Computed values

NbAu7 (space group Im-3m) was studied in PET-OMAD-S (machine-learned potential) (remark: doubtful: the cell and its end members may not have kept one structure), where its energy of mixing from Nb and Au in the Im-3m structure equals 117.0 meV/atom.